{"formula": "clean m-ZrO2(-111)", "case": "surface Zr atom (bonded to 6 O, and to C of the adsorbate; 1.3 Å below the adsorbate-free surface's top heavy atom; one of 3 alike) beside intact adsorbed MgCp2, 0.75 nm⁻² coverage", "xc": "r2SCAN on r2SCAN+rVV10 geometries", "remark": "partly dissociated, with a bond stretched by over 18%", "initial-state Bader charge of Zr (no core hole) [e]": 2.62, "q_Bader(Zr) with the core hole (hole charge included) [e]": 2.61, "spread of initial-state Zr 3d5/2 binding-energy shifts over like sites (maximum minus minimum) [eV]": 0.33}